cubic O3PbV (space group Pm-3m), double counting: following, bands: pbesol, kelvin: 600 / PBEsol+DMFT at 600 K / magnetic-ion character at the poorer band edge in DMFT, set to 0 if gapless or if a wide band determines the gap: 0.00 %